With GGA-PBEsol, we obtain for rhombohedral Pd-Fe compound PdFe (R-3m) a magnetic moment of 1.6 μB per atom. In the lab, PdFe (disordered fcc, Fm-3m) shows a saturation moment per atom of 1.5 μB (298 K, atomically disordered).